Ta₂Zr₄C₃ [P3m1, No. 156]
functional: r2SCAN
mean density of states in a window of roughly ±0.2 eV centred on E_F: 0.900 states/eV per atom

ZrVNiSi3 [Amm2]
functional: MS-B86bl
mean density of states in a window of roughly ±0.2 eV centred on E_F: 0.680 states/eV per atom

VCoGe [P6₃/mmc, No. 194], -1.6% biaxial strain in the (0001) plane
functional: HSE06
remark: doubtful: the average over energy may be far from the value at the Fermi level itself, and can even change the other way
mean density of states in a window of roughly ±0.2 eV centred on E_F: 0.699 states/eV per atom

ZrTiGe [P6̄2m, No. 189]
functional: r2SCAN
mean density of states in a window of roughly ±0.2 eV centred on E_F: 0.572 states/eV per atom